Simulation summary

transition state of the gas-phase reaction CoCp(CO)2 + Si(OCH3)(OSiH3)3 → Co(CH3O)(CO)2 + Si(OSiH3)3(cyclo[CHCHCHCHCH]), singlet path, step 1 of 2; second reactant: a molecular model of a methoxy group; surface modeled: silica by ωB97X-D3(BJ) -> magnitude of the imaginary frequency 135 cm-1, total Hirshfeld charge on the first reactant's atoms 0.30 e
saddle point for the gas-phase CrO2Cl2 + NH3 → Cr(NH2O)(OH)Cl2 addition, step 1 of 2 on the triplet surface by ωB97X-D3(BJ) -> magnitude of the imaginary frequency 479 cm-1, O-N distance (additional bond between the two reactants) 1.88 Å, O-N Mayer bond order (additional bond between the two reactants) 0.45, total Hirshfeld charge on the first reactant's atoms -0.49 e, net spin population on the first reactant's atoms 1.49
transition state of the gas-phase protolysis Ni(CH2CHCH2)Cp + CH3C(O)OH → Ni(CH3C(O)O)Cp + CH3CHCH2, on the singlet surface by ωB97X-D3(BJ) (remark: spin-contaminated) -> magnitude of the imaginary frequency 1490 cm-1, total Hirshfeld charge on the first reactant's atoms 0.06 e, magnitude of the net spin population on the first reactant's atoms 0.02
first transition state in the aqueous cleavage of the Hf-O bond of Hf(OH)3-OSi(OH)3 (a cluster model of a silicate of Hf) by HF, 3 further explicit waters, etchant at 1 mol/L, a path on which the metal first binds the new group; at this point: Hf-F forms by B3LYP-D4/C-PCM -> magnitude of the imaginary frequency 116 cm-1
transition state of the gas-phase protolysis Rh(EtCp)(CO)2 + HBr → RhBr(CO)2 + EtCpH, singlet path; EtCpH: 1-ethylcyclopentadiene by ωB97X-D3(BJ) -> magnitude of the imaginary frequency 1079 cm-1, total Hirshfeld charge on the first reactant's atoms 0.41 e
transition state of the gas-phase reaction Ru(C2H5)Cp(CO)2 + Si(OH)3(Si(OH)3) → Ru(Si(OH)3)(C2H5)(CO)2 + Si(OH)3(cyclo[CHCHCHCHCH]), singlet path, step 2 of 2; second reactant: a molecular model of an oxygen vacancy, which is an Si-Si bond; surface modeled: silica by ωB97X-D3(BJ) -> magnitude of the imaginary frequency 120 cm-1, Ru-Si distance (additional bond between the two reactants) 2.74 Å, Ru-Si Mayer bond order (additional bond between the two reactants) 0.31, total Hirshfeld charge on the first reactant's atoms 0.16 e
transition state of the gas-phase ligand exchange PtH(CH3)2Cp + BH3 → PtH2(CH3)Cp + BH2CH3, on the singlet surface by ωB97X-D3(BJ) -> magnitude of the imaginary frequency 213 cm-1, H-B distance (additional bond between the two reactants) 1.64 Å, H-B Mayer bond order (additional bond between the two reactants) 0.18, total Hirshfeld charge on the first reactant's atoms 0.17 e
the transition state of the gas-phase protolysis WCl5 + CH3CH2OH → W(CH3CH2O)Cl4 + HCl, doublet path by ωB97X-D3(BJ) -> magnitude of the imaginary frequency 879 cm-1, total Hirshfeld charge on the first reactant's atoms -0.12 e, net spin population on the first reactant's atoms 1.00
TS of the protolysis GeH2Cl2(g) + H2(g) → GeH3Cl(g) + HCl(g), on the singlet surface by ωB97X-D3(BJ) -> magnitude of the imaginary frequency 873 cm-1, Ge-H distance (additional bond between the two reactants) 1.88 Å, Ge-H Mayer bond order (additional bond between the two reactants) 0.20, total Hirshfeld charge on the first reactant's atoms -0.11 e
transition state of the gas-phase protolysis Ti(CH3)2Cp2 + N2H4 → Ti(NH2NH)(CH3)Cp2 + CH4, on the singlet surface by ωB97X-D3(BJ) -> magnitude of the imaginary frequency 1548 cm-1, Ti-H distance (additional bond between the two reactants) 2.15 Å, Ti-H Mayer bond order (additional bond between the two reactants) 0.16, total Hirshfeld charge on the first reactant's atoms 0.01 e
TS of the protolysis Ru(OH)F4(g) + H2O(g) → Ru(OH)2F3(g) + HF(g), reaction path with 2S+1 = 2 by ωB97X-D3(BJ) (remark: spin-contaminated) -> magnitude of the imaginary frequency 628 cm-1, total Hirshfeld charge on the first reactant's atoms -0.08 e, net spin population on the first reactant's atoms 0.99
activated complex through which Co(CH2CHCH2)(CO)3 and SiH2I2 exchange ligands in the gas phase to form CoI(CO)3 and SiH2ICH2CHCH2, on the singlet surface by ωB97X-D3(BJ) -> magnitude of the imaginary frequency 90 cm-1, Co-Si distance (additional bond between the two reactants) 2.98 Å, Co-Si Mayer bond order (additional bond between the two reactants) 0.12, Co-H distance (additional bond between the two reactants) 2.04 Å, Co-H Mayer bond order (additional bond between the two reactants) 0.13, total Hirshfeld charge on the first reactant's atoms 0.46 e